DFT results

| Crystal | Space group | System | Method | Remark | Result |
|---|---|---|---|---|---|
| ordered Sn₀.₅Ge₀.₅Sb₂Te₄ | - | 2D slab, +1.6% uniaxial strain in its plane, at right angles to a shortest lattice vector | PET-OMat-S (machine-learned potential) | - | ΔE vs. the undeformed cell 0.935 meV/atom; σ2D (uniaxial, tensile positive) 0.809 N/m |
| ordered In₀.₅Ga₀.₅Se | No. 187 | - | r2SCAN | doubtful: it includes the strain energy of another functional's geometry | ΔEf -0.7 eV/atom |